First-principles data

copper (Cu) [Fm-3m], (111) cleavage through a layer of substitutional S on Cu sites, S areal density 18.09 nm⁻², i.e. 1 per 2D primitive cell, uncharged cell, interlayer spacing 2.06 Å at the cut / DFT-r2SCAN / decohesion energy without relaxation at a separation of 2.2 Å beyond the equilibrium interplanar spacing: 1.110 J m-2 / rigid separation energy in the large-separation limit: 1.199 J m-2